Calculated properties

Within HSE, Cd4S3Te (010) (space group Cm, #8) (10.6 Å thin film) is found to have a calculated minimum direct band gap of 2.371 eV.
Within GGA-PBEsol, Ti2CrZn (space group P4/mmm, #123) is found to have a density of states within about 0.2 eV of the Fermi energy of 0.967 states/eV per atom, an average Fermi velocity of 2.842 10⁵ m/s, an isotropic shear modulus μ (Hill approximation) of 44.40 GPa, a Young's modulus (Voigt–Reuss–Hill average) of 120.7 GPa, an elastic constant C11 of 233.0 GPa and an elastic constant C12 of 109.9 GPa.
Neutral La on the Cu site (9-fold site) in MgLaCu (space group P-62m, #189) (27-atom supercell, referenced to the pure elements) was studied in PET-OMat-S (machine-learned potential), where its formation energy equals 1.40 eV.
Mo3Ge2Si4 (101) (space group I4/mmm, #139) (9.6 Å thin film) was studied in r²SCAN, where its vacuum work function equals 4.70 eV.
Within DFT-LDA, Zr6C3N (space group C2) (remark: doubtful: it includes the strain energy of another functional's geometry) is found to have a Zr3N2–Zr3C2 mixing energy (Immm endmembers as reference) of -13.66 meV atom⁻¹.
A neutral C self-interstitial in TiHf5C5N (space group P2/m, #10) (24-atom supercell, referenced to the pure elements) was studied in r²SCAN, where its formation energy equals 4.20 eV.
Within r²SCAN+rVV10, Al on the Mo site in a sheet of NbMoS4 (with 25% aluminum and +4% equibiaxial strain in the sheet plane) is found to have a vacuum work function of 6.18 eV.
FeTaNbS6 (space group P1, #1) was studied in vdW-DF-cx, where its FeTa2S6–FeNb2S6 mixing energy (Cm endmembers as reference) equals -0.245 meV atom⁻¹.
Within rVV10, N on the Se site (site 4 of 8) in WTiMo2Se8 (space group Cm, #8) (1 out of 16) (remark: doubtful: this method may have relaxed the cell to another structure than the given one) is found to have a density of states within about 0.4 eV of the Fermi energy of 0.383 states/eV per atom.
Cd on the Au site in Na3AuO2 (space group P42/mnm, #136) (1 out of 8) was studied in HSE, where its lattice parameter along the a axis equals 9.757 Å, its unit-cell edge length c equals 4.577 Å, its mean dopant–neighbour distance over the 2 closest atoms equals 2.081 Å and its ΔV/V (per-atom volumes) equals 1.067 %.
Within OFR2, TlIO4 (001) (space group I41/a, #88) (12.6 Å thin film) is found to have a calculated Eg of 2.63 eV.
Cd on the In site in Zr4InN2 (space group Cmcm, #63) (1 out of 4) was studied in HSE, where its density of states within about 0.4 eV of the Fermi energy equals 0.299 states/eV per atom.
Within GGA-PBEsol, SnGe5Se3Te2S (space group Cm) (remark: doubtful: the gap is so narrow that the bands may be inverted) is found to have a hole eff. mass (directional harmonic avg.) of 0.160 m0.
Within GGA-PBEsol, Cs2Tl3Cl5 (space group C2/m) (remark: doubtful) is found to have a hole eff. mass (directional harmonic avg.) of 1.864 m0.
Within r²SCAN, YPtSn (10-10) (space group P-62m, #189) (19.3 Å thin film) is found to have a vacuum work function of 3.29 eV.
Cs3CoCl5 (space group I4/mcm, #140) was studied in r²SCANh, where its calculated widest band gap in the vicinity of the Fermi level equals 3.824 eV, its calculated energy gap between occupied and unoccupied states equals 3.824 eV and its largest local magnetic moment (spin contribution) equals 2.638 μ_B. Experimentally, Cs3CoCl5 (I4/mcm) has an ordered moment of 3.2 μB (tetragonal, for Co, neutron diffraction).
Within PBEsol+SOC, Rh2CoAl (110) (space group Fm-3m, #225) (6.3 Å thin film) is found to have a net magnetization of 0.75 μB/atom.
AgSbO2 (space group P21/m, #11) was studied in GGA-PBEsol, where its hole eff. mass (directional harmonic avg.) equals 0.876 m0, its isotropic shear modulus μ (Hill approximation) equals 14.07 GPa, its Young's modulus (Voigt–Reuss–Hill average) equals 35.95 GPa, its maximum zone-centre vibrational frequency of the computational cell equals 656.0 cm-1, its Poisson's ratio (Voigt–Reuss–Hill average) equals 0.277 and its longitudinal sound speed in the polycrystalline material equals 2.671 km s⁻¹.
A two-dimensional (2D) nanosheet of ZnTe (space group R-3m, #166) (2-layer) was studied in HSE06+D3, where its mean nearest-neighbor separation equals 2.649 Å, its thickness between the outermost atoms equals 10.84 Å and its mean interlayer distance equals 7.106 Å.
Within MVS, CoCuAl2 (110) (space group Fm-3m, #225) (8.2 Å thin film) is found to have a calculated Eg of 0.00 eV.
Cs2PdS2 (space group Immm, #71) was studied in HSE, where its calculated widest band gap in the vicinity of the Fermi level equals 2.230 eV and its calculated energy gap between occupied and unoccupied states equals 2.230 eV.
The (010) surface of Ca3YHf2As6 (space group C2/m) (17.8 Å film) was studied in GGA-PBEsol, where its calculated Eg equals 0.00 eV.
Within DFT-LDA, SrCaO2 (110) (space group P4/mmm, #123) (7.4 Å thin film) is found to have a calculated Eg of 3.12 eV.
Within GGA-PBEsol, a neutral Al-on-Zn antisite in Mg6ZnAl (space group P-6m2) (48-atom cell) is found to have a density of states within about 0.4 eV of the Fermi energy of 0.395 states/eV per atom.
Pt2CoNiAl6 (space group Pm, #6) was studied in PET-OMat-S (machine-learned potential), where its atomic volume equals 15.1 Å³/atom.
Within r²SCAN+rVV10, Pd2In (001) (space group Pnma, #62) (8.2 Å thin film) is found to have a vacuum work function of 4.46 eV.
CuInSeS (space group P1) was studied in GGA-PBEsol, where its atomic volume equals 22.4 Å³/atom.
Within r²SCAN, RhPt2In4 (space group C2/m, #12) is found to have a density of states within about 0.4 eV of the Fermi energy of 0.453 states/eV per atom.
Within GGA-PBEsol, Li on the Zn site (4-fold site) in Zn2TiO4 (space group Imma, #74) (1 out of 8) (remark: doubtful) is found to have a net μ_spin per cell of 0.116 μ_B and a largest local magnetic moment (spin contribution) of 0.018 μ_B.
Within HSE03, RbLi2AcBi2 (11-20) (space group P-3m1, #164) (7.3 Å thin film) is found to have a calculated Eg of 0.84 eV.
Within r²SCAN+D4+SOC, the (100) surface of Sr2Cu (space group I4/mcm) (11.4 Å film) (remark: doubtful: the cells may differ in a second way, such as a distortion that only some of them made, so their differences needn't come from the stated change) is found to have a vacuum work function of 2.45 eV.
La5AlSe8 (space group I-4, #82) was studied in DFT-LDA, where its calculated energy gap between occupied and unoccupied states equals 0.317 eV.